Computed values

Task: estimate the r2SCAN result for interstitial O near the a-HfO2/a-InGa3Zn2O8 interface (in a-HfO2 2.5 Å from interface 1, nearest neighbours 2 Hf + 1 O when q = +2, 3 Hf + 1 Zn when q = -2) (remark: one site in one model; one charge is only metastable; the glass itself may hold the carrier; the defect moves or rebonds away from this site; the same calculation in HSE06 missed its lab check).
Answer: thermodynamic charge-state transition energy (+1/0) measured from the valence band top of amorphous InGa3Zn2O8 0.36 eV